First-principles data

Crystal, Case, Functional, Remark, Work function of the bare surface [eV]
bare Al(111), "ordered monolayer of the phosphonic acid C7H9O3P (R-PO(OH)2 → RPO3H* + ½ H2, R = benzyl), 4.84 molecules per nm², 2 per cell", rev-vdW-DF2, not checked against measurements, 4.24